Calculated properties

(11-20) NaCeSe2 surface (R-3m), 12.7-Å-thick slab; MACE-MPA-0+D3(BJ) (machine-learned potential); surface energy: 0.9 J/m²